formula, functional, remark, static dielectric constant
amorphous hafnium titanium yttrium oxide (Hf0.57Ti0.23Y0.2O1.9), r2SCAN, a learned potential made the glass, 21.748